Calculated properties

1. the gas-phase dissociative ionization e⁻ + Ga(SMe)3 → Ga(SMe)2 + SMe⁺ (rearranged) + 2 e⁻: CCSD(T)//ωB97X-D3(BJ) (remark: not checked against measurements) thermochemical threshold energy at 0 K 11.29 eV
2. gas-phase ion-pair formation e⁻ + Co(CO)(NO)(thf) → Co(CO)(thf)⁺ + NO⁻ + e⁻, thf: tetrahydrofuran: PBE0-D3(BJ)//ωB97X-D3(BJ) (remark: not checked against measurements) thermochemical threshold energy at 0 K 7.27 eV
3. gas-phase dissociative ionization e⁻ + Zr(OEt)2 → Zr(OEt)⁺ + OEt + 2 e⁻: CCSD(T)//ωB97X-D3(BJ) (remark: not checked against measurements; a ground state's spin is unsure; a structure keeps a stray imaginary mode) thermochemical threshold energy at 0 K 11.00 eV
4. gas-phase dissociative ionization e⁻ + CoFCl(tmeda) → CoF(tmeda) + Cl⁺ + 2 e⁻, tmeda: tetramethylethylenediamine: r2SCAN-D4//ωB97X-D3(BJ) (remark: not checked against measurements) thermochemical threshold energy at 0 K 17.46 eV